Experimentally, Y2MnS4 (Cmc21) has a density of 3.94 g/cm³ (MnY2S4 type). At the r²SCAN+rVV10 level, orthorhombic Y$_2$MnS$_4$ [Cmc2$_1$] shows a mass per unit volume of 4.02 g/cm^3, a formation energy with respect to competing phases of 25 meV/atom and a cohesive energy of 5.52 eV/atom. According to DFT-PBE, tetragonal bismuth copper oxysulfide [P4/nmm] has a mass per unit volume of 8.09 g/cm^3 and a cohesive energy of 3.73 eV/atom. At the r²SCAN+rVV10 level, orthorhombic La$_3$BiS$_6$ [Pmn2$_1$] shows a mass per unit volume of 5.52 g/cm^3, a formation energy with respect to competing phases of 9 meV/atom and a cohesive energy of 5.38 eV/atom. According to DFT-r2SCAN, perovskite calcium metaplumbate has a mass per unit volume of 7.17 g/cm^3, a formation energy with respect to competing phases of 17 meV/atom and a cohesive energy of 4.63 eV/atom. According to DFT-r2SCAN, monoclinic Cs$_3$As$_3$P$_4$ [Cm] has a mass per unit volume of 3.23 g/cm^3, a formation energy with respect to competing phases of 61 meV/atom and a cohesive energy of 2.90 eV/atom. According to DFT-r2SCAN, hexagonal YNi$_3$Sn$_2$ [P$\bar{6}$2m] has a mass per unit volume of 8.06 g/cm^3, a cohesive energy of 4.54 eV/atom and a density of states at the Fermi level of 0.61 per eV per atom. According to DFT-PBEsol, hexagonal LaNi$_2$Ru$_3$ [P6/mmm] has a mass per unit volume of 9.91 g/cm^3 and a density of states at the Fermi level of 1.15 per eV per atom. As measured, LiFeSnO4 (ramsdellite, Pnma) has a density of 5.32 g/cm³ (powder, high-temperature form). At the r²SCAN+U level, LiFeSnO4 [Cmc21] shows a mass per unit volume of 5.30 g/cm^3 and a formation energy with respect to competing phases of 19 meV/atom.